DFT results

Within r²SCAN, Ca3Ag3Au2 [P-62m] is found to have a Vzz(Au) of 21.6 ×10²¹ V/m², an Au-site field-gradient asymmetry parameter of 0.00, a modulus of the gold nuclear quadrupole coupling e²Qq/h of 286 MHz and a highest zero-field quadrupole resonance frequency of the Au nuclei of 143 MHz.

Within r²SCAN+rVV10, Au2Bi2Sb [R-3m] is found to have a Vzz(Au) of 4.26 ×10²¹ V/m², an Au-site field-gradient asymmetry parameter of 0.00, a modulus of the gold nuclear quadrupole coupling e²Qq/h of 56.4 MHz and a highest zero-field quadrupole resonance frequency of the Au nuclei of 28.2 MHz.

Ir2In9 [P21/c] was studied in r²SCAN, where its Vzz(Ir) equals 4.52 ×10²¹ V/m², its Ir-site field-gradient asymmetry parameter equals 0.56, its modulus of the iridium nuclear quadrupole coupling e²Qq/h equals 89.1 MHz and its highest zero-field quadrupole resonance frequency of the Ir nuclei equals 46.8 MHz.

Within r²SCAN, NbPtAu [Cmcm] is found to have a Vzz(Au) of 5.46 ×10²¹ V/m², an Au-site field-gradient asymmetry parameter of 0.63, a modulus of the gold nuclear quadrupole coupling e²Qq/h of 72.3 MHz and a highest zero-field quadrupole resonance frequency of the Au nuclei of 38.5 MHz.

Within r²SCAN, La2Ir4AgGe3 [P-4m2] is found to have a Vzz(Ag) of -0.08 ×10²¹ V/m².

PtCu3 [I4/mmm] was studied in r²SCAN, where its Vzz(Pt) equals 1.73 ×10²¹ V/m² and its Pt-site field-gradient asymmetry parameter equals 0.00.

Within r²SCAN, La8Co3Pt [P1] is found to have a Vzz(Pt) of -30.5 ×10²¹ V/m² and a Pt-site field-gradient asymmetry parameter of 0.91.

Within r²SCAN, ScAuP2 [P4/nmm] is found to have a Vzz(Au) of 13.5 ×10²¹ V/m² and an Au-site field-gradient asymmetry parameter of 0.00.

Within r²SCAN, TaAgAu [P4/nmm] is found to have a Vzz(Au) of -8.72 ×10²¹ V/m², an Au-site field-gradient asymmetry parameter of 0.00, a modulus of the gold nuclear quadrupole coupling e²Qq/h of 115 MHz and a highest zero-field quadrupole resonance frequency of the Au nuclei of 57.7 MHz.

La2PtGa5 [Cmcm] was studied in r²SCAN, where its Vzz(Pt) equals 40.1 ×10²¹ V/m² and its Pt-site field-gradient asymmetry parameter equals 0.38.

Within r²SCAN, Ti3VIr2 [Pmmm] is found to have a Vzz(Ir) of -15.8 ×10²¹ V/m² and an Ir-site field-gradient asymmetry parameter of 0.87.

Mg6AuGa [I4/mmm] was studied in r²SCAN, where its Vzz(Au) equals -5.44 ×10²¹ V/m², its Au-site field-gradient asymmetry parameter equals 0.00, its modulus of the gold nuclear quadrupole coupling e²Qq/h equals 71.9 MHz and its highest zero-field quadrupole resonance frequency of the Au nuclei equals 36.0 MHz.

La5Rh2Pt2 [Cmce] was studied in r²SCAN, where its Vzz(Pt) equals -6.08 ×10²¹ V/m² and its Pt-site field-gradient asymmetry parameter equals 0.19.

Within r²SCAN, MnNi2Au [P4/mmm] is found to have a Vzz(Mn) of 0.34 ×10²¹ V/m², a modulus of the manganese nuclear quadrupole coupling e²Qq/h of 2.69 MHz and a highest zero-field quadrupole resonance frequency of the Mn nuclei of 0.806 MHz.

PtCuSi [Pnma] was studied in r²SCAN, where its Vzz(Pt) equals -7.08 ×10²¹ V/m² and its Pt-site field-gradient asymmetry parameter equals 0.49.

Within r²SCAN, Sr4Pt2Zn3 [C2/m] is found to have a Vzz(Pt) of 18.2 ×10²¹ V/m² and a Pt-site field-gradient asymmetry parameter of 0.28.